Computed values

- Hf2InN (space group R-3m, #166): r²SCAN magnitude of the In quadrupole coupling constant 452 MHz, max. NQR freq. (In) 75.4 MHz, principal component of the electric field gradient at the nitrogen site -0.06 ×10²¹ V/m², asymmetry parameter of the electric field gradient at N 0.00, magnitude of the N quadrupole coupling constant 0.028 MHz, max. NQR freq. (N) 0.021 MHz
- KEuP3O9 (space group P-6c2): r²SCAN magnitude of the Eu quadrupole coupling constant 9.68 MHz, max. NQR freq. (Eu) 2.90 MHz, principal component of the electric field gradient at the phosphorus site -7.68 ×10²¹ V/m², asymmetry parameter of the electric field gradient at P 0.86
- ZrNbSi (space group I4/mmm, #139): r²SCAN magnitude of the Nb quadrupole coupling constant 29.1 MHz, max. NQR freq. (Nb) 4.79 MHz, principal component of the electric field gradient at the silicon site -0.92 ×10²¹ V/m², asymmetry parameter of the electric field gradient at Si 0.00
- rubidium tetrachlorochromate(II) (space group I4/mmm, #139): r²SCAN+U+rVV10 magnitude of the Cr quadrupole coupling constant 15.1 MHz, max. NQR freq. (Cr) 7.56 MHz
- CsNaAg2Cl4 (space group I222, #23): r²SCAN+rVV10 magnitude of the Cl quadrupole coupling constant 21.1 MHz, max. NQR freq. (Cl) 10.6 MHz
- AuGeBi (space group C2): r²SCAN+rVV10 magnitude of the Bi quadrupole coupling constant 132 MHz, max. NQR freq. (Bi) 21.8 MHz
- SrPd3AuIn (space group P-6m2, #187): r²SCAN magnitude of the Pd quadrupole coupling constant 128 MHz, max. NQR freq. (Pd) 38.2 MHz, principal component of the electric field gradient at the indium site -20.5 ×10²¹ V/m², asymmetry parameter of the electric field gradient at In 0.00, magnitude of the In quadrupole coupling constant 382 MHz, max. NQR freq. (In) 63.7 MHz
- BaAu2In (space group R-3m, #166): r²SCAN magnitude of the In quadrupole coupling constant 255 MHz, max. NQR freq. (In) 42.5 MHz
- AgSn2Bi (space group R-3m, #166): r²SCAN+rVV10 magnitude of the Bi quadrupole coupling constant 170 MHz, max. NQR freq. (Bi) 28.3 MHz
- Rb2MnSc2S6 (space group C2/m, #12): r²SCAN magnitude of the Mn quadrupole coupling constant 4.10 MHz, max. NQR freq. (Mn) 1.13 MHz, principal component of the electric field gradient at the scandium site 0.88 ×10²¹ V/m², asymmetry parameter of the electric field gradient at Sc 0.16, magnitude of the Sc quadrupole coupling constant 4.69 MHz, max. NQR freq. (Sc) 1.00 MHz
- Ba6Ge2I3Cl (space group C2/m): r²SCAN+rVV10 magnitude of the Cl quadrupole coupling constant 4.22 MHz, max. NQR freq. (Cl) 2.12 MHz
- bismuth titanium niobate (space group P21, #4): r²SCAN magnitude of the Nb quadrupole coupling constant 38.4 MHz, max. NQR freq. (Nb) 6.32 MHz
- BaIn2Te2Se2 (space group Cccm, #66): r²SCAN+rVV10 magnitude of the In quadrupole coupling constant 96.6 MHz, max. NQR freq. (In) 16.0 MHz, principal component of the electric field gradient at the tellurium site -35.6 ×10²¹ V/m², asymmetry parameter of the electric field gradient at Te 0.45, principal component of the electric field gradient at the selenium site -22.1 ×10²¹ V/m², asymmetry parameter of the electric field gradient at Se 0.36
- C13H18ClNO2S (space group P-1, #2): r²SCAN+rVV10 magnitude of the S quadrupole coupling constant 5.62 MHz, max. NQR freq. (S) 2.82 MHz, principal component of the electric field gradient at the chlorine site 33.0 ×10²¹ V/m², asymmetry parameter of the electric field gradient at Cl 0.01, magnitude of the Cl quadrupole coupling constant 65.1 MHz, max. NQR freq. (Cl) 32.6 MHz
- NiGeIrO6 (space group P-31c, #163): r²SCAN+U magnitude of the Ge quadrupole coupling constant 9.30 MHz, max. NQR freq. (Ge) 1.53 MHz, principal component of the electric field gradient at the oxygen site -7.17 ×10²¹ V/m², asymmetry parameter of the electric field gradient at O 0.52, magnitude of the O quadrupole coupling constant 4.44 MHz, max. NQR freq. (O) 1.27 MHz
- K2Sc2PuS6 (space group C2/m, #12): r²SCAN+rVV10 magnitude of the Sc quadrupole coupling constant 2.55 MHz, max. NQR freq. (Sc) 0.527 MHz
- CuGaAl2 (space group Cmcm, #63): r²SCAN magnitude of the Ga quadrupole coupling constant 20.6 MHz, max. NQR freq. (Ga) 10.8 MHz, principal component of the electric field gradient at the aluminum site -0.37 ×10²¹ V/m², asymmetry parameter of the electric field gradient at Al 0.97, magnitude of the Al quadrupole coupling constant 1.31 MHz, max. NQR freq. (Al) 0.347 MHz
- SrScIn2 (space group Pmma, #51): r²SCAN magnitude of the Sc quadrupole coupling constant 13.9 MHz, max. NQR freq. (Sc) 2.97 MHz, principal component of the electric field gradient at the indium site -4.40 ×10²¹ V/m², asymmetry parameter of the electric field gradient at In 0.20, magnitude of the In quadrupole coupling constant 82.2 MHz, max. NQR freq. (In) 13.6 MHz
- Cu2As2Se5 (space group C2/m, #12): r²SCAN+rVV10 magnitude of the As quadrupole coupling constant 104 MHz, max. NQR freq. (As) 52.2 MHz
- Li2Ni3GaO8 (space group C2/m): r²SCAN+U magnitude of the Ga quadrupole coupling constant 20.8 MHz, max. NQR freq. (Ga) 11.0 MHz
- Cs5U2S4ICl8 (space group Immm): r²SCAN+rVV10 magnitude of the I quadrupole coupling constant 11.3 MHz, max. NQR freq. (I) 3.28 MHz
- CuBeGaSe3 (space group Cm, #8): r²SCAN magnitude of the Be quadrupole coupling constant 0.174 MHz, max. NQR freq. (Be) 0.099 MHz, principal component of the electric field gradient at the gallium site -3.18 ×10²¹ V/m², asymmetry parameter of the electric field gradient at Ga 0.74, magnitude of the Ga quadrupole coupling constant 13.1 MHz, max. NQR freq. (Ga) 7.15 MHz
- LiMnInF6 (space group P42nm, #102): r²SCAN+U magnitude of the Mn quadrupole coupling constant 19.9 MHz, max. NQR freq. (Mn) 5.95 MHz, principal component of the electric field gradient at the indium site 4.89 ×10²¹ V/m², asymmetry parameter of the electric field gradient at In 0.75, magnitude of the In quadrupole coupling constant 91.3 MHz, max. NQR freq. (In) 14.5 MHz
- SrSc2Pd9 (space group R-3m, #166): r²SCAN magnitude of the Sc quadrupole coupling constant 3.33 MHz, max. NQR freq. (Sc) 0.713 MHz